According to PBE0-D3(BJ)/SMD//B3LYP-D4, the aqueous cleavage of the Ti-O bond of Ti(OH)F2-OTi(OH)3 (a cluster model of TiO2) by H3PO4 (3 further explicit waters, etchant at 1 mol/L, an alternative to the lowest path found, a path on which the metal first binds the new group) (remark: this method missed its lab check; the metal has fewer neighbors than in many solids, so may react far more easily than its film; the metal may hold too few waters; ωB97M-V's barriers on metals are below measured ones; forms with a further bridge, which can be much lower, were left out) has a Gibbs free energy barrier at 25 °C (largest rise from the reactants or any preceding minimum) of 55.5 kJ mol⁻¹.
At the LC-ωPBE-D3(BJ)/SMD//B3LYP-D4 level, hydrolytic cleavage of the silicon–nitrogen bond of the SiCN model compound Si(CH3)(NH2)2-NHSiH3 facilitated by aqueous NH3 (3 additional explicit H₂O, etchant at 1 mol L⁻¹, alternative pathway (associative) rather than the lowest found) (remark: this method missed its lab check; ωB97M-V's Si-N barriers are far below those from measured etch rates) shows a Gibbs free energy barrier at 25 °C (largest rise from the reactants or any preceding minimum) of 80.6 kJ mol⁻¹.